First-principles data

With SCAN, we obtain for ordered Nb<sub>3</sub>Al<sub>0.5</sub>In<sub>0.5</sub> (#200) (remark: doubtful: it includes the strain energy of another functional's geometry) an energy of mixing from Nb3Al and Nb3In in the Pm-3n structure of -2.293 meV/atom.